* ZrTa₂MoS₈ in Pmm2: r2SCAN+D3(BJ) (remark: doubtful: two programs disagree under rVV10) density of states within about 0.4 eV of the Fermi level 0.353 states/eV per atom